Simulation summary

DFT-LDA run on B2 RuAl (space group Pm-3m), Hg substituting for Al, 1 in 16 finished: substitutional energy = 3.3 eV
GGA-PBEsol run on C15 YIr2 (space group Fd-3m, no. 227), nickel substitutional on iridium, 1 out of 16 finished: substitutional energy = 0.2 eV
GGA-PBEsol run on ordered Sn0.25Si0.25Ge0.5 (space group P-4m2, no. 115), gallium substitutional on tin, 1 out of 8 (remark: doubtful) finished: substitutional energy = -0.2 eV
PET-MAD-S 1.6 (machine-learned potential) run on MgRuSn4 (space group I4/mcm, no. 140), silver substitutional on magnesium, 1 out of 4 finished: substitutional energy = 0.7 eV
DFT-LDA run on MoSSe (space group R3m), As substituting for S, under -3% of biaxial strain in the (0001) plane (on the ordered crystal's own axes), 1 in 12 (remark: doubtful: it includes the strain energy of another functional's geometry) finished: substitutional energy = 2.2 eV
DFT-LDA run on H-phase Ti2AlN, indium substitutional on aluminum, 1 out of 8 (remark: doubtful: it includes the strain energy of another functional's geometry) finished: substitutional energy = 0.4 eV
r²SCAN run on Mg16ScAl12 (space group I-43m, no. 217), indium substitutional on magnesium (16-fold site), 1 out of 16 finished: substitutional energy = 0.2 eV
GGA-PBE run on TaSiC2 (space group P63mc, no. 186), iron substitutional on silicon, 1 out of 8 finished: substitutional energy = 1.2 eV
GGA-PBEsol run on Sr2PH (space group P3m1, no. 156), calcium substitutional on strontium (6-fold site), 1 out of 18 finished: substitutional energy = 0.2 eV
r²SCAN run on Ni3Pb2S2 (space group R-3m, no. 166), cadmium substitutional on lead (8-fold site), 1 out of 8 finished: substitutional energy = 0.0 eV
GGA-PBEsol run on Au2In2SnSb (space group Pmm2, no. 25), lead substitutional on indium (site 1 of 4), 1 out of 8 finished: substitutional energy = 0.3 eV
r²SCAN run on ordered In0.125Ga0.25Al0.625N (space group P-42m, no. 111), cadmium substitutional on aluminum (site 2 of 2), 1 out of 10 (remark: doubtful: it includes the strain energy of another functional's geometry) finished: substitutional energy = 6.3 eV
revPBE run on Mg3CdZn2O6 (space group P3m1, no. 156), fluorine substitutional on oxygen (site 4 of 6), 1 out of 18 (remark: doubtful: it includes the strain energy of another functional's geometry) finished: substitutional energy = -0.3 eV
GGA-PBE run on Zr4RuPt3Si4 (space group Pm, no. 6), antimony substitutional on silicon (site 2 of 4), 1 out of 8 finished: substitutional energy = 1.3 eV
GGA-PBEsol run on Ge2Si3 (space group Cm), P substituting for Si (next to 1 Ge and 3 Si), 1 in 18 finished: substitutional energy = 0.4 eV
WC run on MgZn5Te6 (space group P1, no. 1), arsenic substitutional on tellurium (site 6 of 6), 1 out of 12 (remark: doubtful: it includes the strain energy of another functional's geometry) finished: substitutional energy = 1.3 eV